Computed values

Calculations on C replacing Se (C_{Se}) in skippenite (Bi₂Se₂Te) (R-3m) (1 in 14) with rVV10 (remark: doubtful: the moment doesn't fit the electron count, so bands are partly filled on this k-mesh) yield a calculated energy gap between occupied and unoccupied states of 0.000 eV.

With r2SCAN, we obtain for a neutral vacant F site (Va_{F}) in BiHgCsF₆ (P312) (27-atom cell) a total spin moment ms of the cell of 1 μB.

Calculations on a neutral vacant Cr site (Va_{Cr}) in Ag₃CrS₄ (I-42m) (32-atom cell) with r2SCAN yield an average DOS within approximately ±0.4 eV of the Fermi level of 0.570 states/eV per atom, a near-EF spin polarization of 22.32 % and a largest local magnetic moment (spin contribution) of 1.543 μB.

Calculations on the (110) surface plane of ordered Mg₀.₇₅Zn₀.₂₅Au (P4/mmm) (9.2 Å film) with rev-vdW-DF2 yield a work function φ of 4.5 eV.

With HSE06, we obtain for Fe replacing Zn (Fe_{Zn}) in stannite-type SnZnCu₂S₄ (1 in 4) a unit-cell edge length a of 5.447 Å, a c-axis length of 10.90 Å, an average distance from the impurity site to the 4 nearest atoms of 2.360 Å and a change in average atomic volume of 0.111 %.

Calculations on Hf4ZrCo5 (P4/mmm) with PBEsol yield an elastic tensor component C33 of 207.8 GPa, an elastic tensor component C44 of 48.73 GPa, a Hill-averaged Poisson ratio of 0.370, a vL (polycrystal) of 4.175 km/s, a speed of sound (shear waves, polycrystal) of 1.897 km/s and a θD from elastic constants of 256.9 K.

Calculations on NbPbF₆ (Fm-3m) with r2SCAN yield a heat of formation of -2.9 eV atom⁻¹.

With optB88-vdW, we obtain for SnCdCu₂Se₂Te₂ (Fmm2) an average DOS within approximately ±0.4 eV of the Fermi level of 0.161 states/eV per atom.